Calculated properties

At the r2SCAN+U level, orthorhombic NpPu2F11 (Ibam) shows a heat of formation of -3.96 eV per atom. According to r2SCAN+U, LiAc2MoO6 (P21/c) has a heat of formation of -3.03 eV per atom. According to r2SCAN+U, triclinic NaCuZr2F11 (P-1) has a heat of formation of -3.50 eV per atom. According to r²SCAN, tetragonal Ta3Nb4In (P4/mmm) has a heat of formation of 0.01 eV per atom. At the r²SCAN level, WNiPt2 (Pmmm) shows a heat of formation of -0.22 eV per atom. According to r²SCAN, orthorhombic Ca3Pd3Ge2 (Pnma) has a heat of formation of -0.81 eV per atom. According to r2SCAN+rVV10, rhombohedral RbTl2InCl6 (R-3) has a heat of formation of -1.54 eV per atom. According to r²SCAN, triclinic Cs3Ag2HP4O14 (P-1) has a heat of formation of -1.99 eV per atom. According to r²SCAN, orthorhombic ScRhIrZn (Pmmm) has a heat of formation of -0.76 eV per atom. At the r²SCAN level, tetragonal TaNb14Al (P4/mmm) shows a heat of formation of -0.04 eV per atom. According to r2SCAN+rVV10, monoclinic La6NiRu2Cl3 (C2/m) has a heat of formation of -1.19 eV per atom. At the r²SCAN level, monoclinic La8Sn2Si (C2/m) shows a heat of formation of -0.52 eV per atom. At the r²SCAN level, monoclinic Na2AgRhO4 (P2/m) shows a heat of formation of -1.08 eV per atom. At the r²SCAN level, Sr5W3O14 (Cc) shows a heat of formation of -2.88 eV per atom. At the r²SCAN level, ScTi2GaN (P4/mmm) shows a heat of formation of -1.11 eV per atom. According to r²SCAN, cubic YTaRu2 (Fm-3m) has a heat of formation of -0.37 eV per atom.